With DFT-LDA, we obtain for AsB4PSb2 (Pm) a computed smallest direct gap of 0.689 eV.
Calculations on Au2BiCoIn (P3m1) with r²SCAN yield a net magnetic moment of 0.4 μB per atom.